| Compound | Space group | System | experiment | Functional | Result |
|---|---|---|---|---|---|
| V4GaS8 | F-43m, no. 216 | under biaxial strain of +0.75% in the (001) plane | - | LAK | average DOS within approximately ±0.4 eV of the Fermi level 0.658 states/eV per atom |
| Te | Pm-3m, no. 221 | - | Te (P3121): bulk modulus = 23 GPa (298 K) | vdW-DF2 | K0 38 GPa |